Calculated properties

gaseous InMe3(NH3), name: amminetrimethylindium by binary-encounter-Bethe (BEB) theory on G0W0 levels//ωB97X-D3(BJ) (remark: not checked against measurements) → electron-impact total ionization cross section (TICS) at 70 eV 18.6 Å², electron-impact total ionization cross section (TICS) at 100 eV 18.0 Å², electron-impact total ionization cross section (TICS) at 200 eV 14.3 Å², electron-impact total ionization cross section (TICS) at 500 eV 8.51 Å², electron-impact total ionization cross section (TICS) at 1000 eV 5.19 Å²
distorted, bare (100) slab of cubic TaN, surface N atom (bonded to 4 Ta, and to Si of the adsorbate; 0.4 Å above the adsorbate-free surface's top heavy atom) beside intact adsorbed SiH2I2, adsorbate coverage of 0.65 per nm² by r²SCAN on r²SCAN+rVV10 geometries (remark: the thin slab distorts; the surface is metastable, as it has a lower form; at best metastable, as a reacted form is lower) → initial-state Bader charge of N (no core hole) -1.93 e, Bader charge on core-ionised N, counting the hole's positive charge -1.58 e